Computed values

cubic BAs (space group F-43m), (110) surface, 15.3 Å film / GGA-PBE / electron affinity 4.78 eV